DFT results

formula, symmetry, theory, photon energy at which absorption reaches 1 per μm [eV]
GaGeSe, "R3̄m, no. 166", "r²SCAN+D4 with independent particles and HSE06's gap, where absorption reaches 1 per μm", 1.12